| Compound | Space group | Case | Method | Calculated widest gap near the Fermi level [eV] | Calculated gap between filled and empty levels [eV] |
|---|---|---|---|---|---|
| Ga2Al2BAs5 | R3m | neutral B-on-Ga antisite defect (BGa) (site 1 of 2), supercell of 40 atoms | WC | 0.272 | 0.272 |